Simulation summary

crystal & symmetry & method & effective mass of electrons [m0] \\
\hline
AlGa$_3$BAs$_5$ & Imm2, no. 44 & OFR2 & 0.10 \\